First-principles data

We ran DFT (r2SCAN) on Ti32C16N16S [Cm, #8] (spin-unpolarized) and found that its density ρ is 5.09 g/cc, its E_coh is 6.81 eV/atom and its electronic DOS g(EF) is 0.326 per eV per atom.

When a neutral Se vacancy in NaCuHf2Se5 [Cmcm] (Se-rich) is calculated with r2SCAN+rVV10, the formation energy is 3.2 eV.

When α-Co2Si is calculated with DFT (PBEsol), the ΔHf is -0.5 eV/atom. Experiment gives it a formation enthalpy of -115.4 kJ/mol.

When CuIn2PSe2 [Cc] is calculated with hybrid DFT (HSE06), the average volume per atom is 25 Å^3/atom.

We ran DD-r2SCANH with spin-orbit coupling on MoBa2O3F4 [Cc, #9] and found that its offset of the lowest direct gap above the band gap computed with DD-r²SCANH is 0.00 eV.

When Co2UGe2 [C2/m, #12] is calculated with DFT (r2SCAN), the largest site-resolved magnetic moment is 2.04 μ_B, the saturation magnetization is 0.00 T and the spin polarization ratio at the Fermi energy (absolute value) is 0.00 %.

We ran r2SCAN+rVV10, against HSE06's band edges on the point defect Pb_{Bi} in Bi3ScBa3 [Cmce, #64] and found that its depth of the defect's deepest level from the nearer band edge is 0.39 eV, its acceptor ionization energy is 0.39 eV, its classical energy barrier to non-radiative capture at the defect is 0.68 eV and its acceptor-related emission peak energy is 0.68 eV.

When Sn3Ba2S8 [C2/m, #12] is calculated with hybrid DFT (HSE06), the calculated band-gap energy is 1.9 eV.

We ran DFT (r2SCAN) on Ti8CO4 [P-4m2] and found that its average volume per atom is 12 Å^3/atom.

We ran DFT (r2SCAN) on γ-Sr2GeSe4 and found that its shear elastic modulus is 16 GPa and its modulus of elasticity is 41 GPa.

When AlCaBaO3Cl [P4/nmm, #129] is calculated with DFT (r2SCAN), the ΔHf is -3.1 eV/atom.

When TaZrN2(100) surface [P4/mmm, #123] is calculated with DFT-LDA, the γ_surf is 2.4 J m-2.

We ran DFT (r2SCAN) on BiCa6O8 [Fm-3m, #225] and found that its elongation of the Wulff shape is 1, its flatness of the Wulff construction is 1, its weighted surface energy of the Wulff shape is 0.621 J m-2 and its formation energy of a 5 nm nanoparticle is -2.685 eV/atom.

When Heusler GaTiCo2 is calculated with r2SCAN, from the Fermi surface, the average unscreened plasma frequency is 3.80 eV.

When CsSbTe2(01-12) surface [R-3m, #166] is calculated with r2SCAN+rVV10, the γ_surf is 0.3 J m-2.

When the point defect Zn_{i} in Zr4MgN5 [I4/m, #87] is calculated with DFT (r2SCAN), the interstitial zinc binding energy is -7.60 eV, the insertion voltage V_ins (one Zn atom added) is -3.80 V, the effective volume of one added zinc atom is 16.7 Å^3 and the change in total magnetization of the cell upon insertion of one Zn atom is 0.00 μ_B.

We ran r2SCAN, quasi-harmonic to first order on Th [Fm-3m] and found that its mean linear thermal expansion coefficient at 300 K from r2SCAN is 12.0 ppm/K, its mean αL (r²SCAN, 300–1000 K) is 12.6 ppm/K, its average Grüneisen parameter at 300 K (r2SCAN) is 1.47 and its thermal pressure coefficient αK_T at 300 K calculated with r²SCAN is 1.94 MPa/K. Experiment gives Th (Fm-3m) a linear thermal expansion coefficient of 11.2 10⁻⁶/K (α, 298 K) and a Grüneisen parameter of 1.3 (from cV/beta extrapolated to 0 K).

When V5TlSe8 [Cm, #8] is calculated with r2SCAN+rVV10, the ΔHf is -1.0 eV/atom.

We ran DFT (r2SCAN) on BiCa2F2 [I4/mmm, #139] and found that its shear elastic modulus is 27 GPa and its modulus of elasticity is 69 GPa.

We ran r2SCAN+rVV10 on BiRhLa3 [Pnma, #62] and found that its average volume per atom is 31 Å^3/atom.

When BeRh2Ti [Fm-3m, #225] is calculated with DFT (r2SCAN), the net transport spin polarization along the majority-spin direction is 0.00 %, the ħω_p (minimum over directions) is 2.21 eV, the largest principal value of the plasma frequency tensor is 2.21 eV, the ρλ product is 56.6 10⁻¹⁶ Ω m², the ρ × λ (best axis) is 56.6 10⁻¹⁶ Ω m² and the ρλ along the worst axis is 56.6 10⁻¹⁶ Ω m².

We ran DFT (PBEsol) on Pd7Te [Fm-3m, #225] and found that its average volume per atom is 15 Å^3/atom.

We ran hybrid DFT (HSE06) on BaMg2Sb2 [P-3m1] and found that its calculated smallest direct gap is 2.15 eV and its calculated E_gap with SO coupling is 1.13 eV.

When V2CePbO8 [I-4m2, #119] is calculated with r2SCAN+U, the density ρ is 5.48 g/cc and the decomposition energy (negative if stable) is -3 meV per atom.

We ran DFT (r2SCAN) on zinc-blende BeSe [F-43m] and found that its average volume per atom is 17 Å^3/atom.

We ran DFT (r2SCAN) on MgLi4(01-15) surface [R-3m, #166] and found that its work function φ is 3.5 eV.

We ran DFT (r2SCAN) on HfTa4Mo5 [R-3m] and found that its ΔHf is -0.1 eV/atom.

When monoclinic Mo2ZrO8 [C2/c, #15] is calculated with r2SCAN+rVV10, averaged at 300 K, the avg. mh* is 3.48 mₑ.

We ran the study of doping limits (r2SCAN, against HSE06's band edges) on Sn3Ca2O8 [C2/m, #12] and found that its n-type pinning energy below the CBM is -0.36 eV and its EF − EV at the p-type doping limit is 1.40 eV.

We ran r2SCAN+rVV10 on HfTe4 [P4/mcc] and found that its formation energy E_f of the most favorable swap defect between two different elements is 3.65 eV.

When the neutral point defect V_{N} in Hf4UN6 [Cmcm, #63] (N-rich) is calculated with DFT (r2SCAN), the formation energy is 3.7 eV.

We ran DFT (r2SCAN) on Ti2MgO4(01-12) surface [R3m, #160] and found that its γ_surf is 1.4 J m-2.